Simulation summary

| crystal | symmetry | system | method | substitution energy [eV] |
|---|---|---|---|---|
| Ta2NbVN4 | #25 | point defect C_{N} (next to 1 Nb, 3 Ta and 2 V), 1-in-16 replacement | DFT-HSE06 | 1.8 |